DFT results

Formula; Case; Method; Remark; C_Q(¹¹⁵In) [MHz]
amorphous In-Ga-Zn oxide (In:Ga:Zn = 2:2:1); In atom (bonded to 6 O at 2.11 to 2.40 Å), defect-free, quenched sample 3; r2SCAN with semicore states; "such values missed their lab check, which had only other elements; a learned potential made the glass"; -242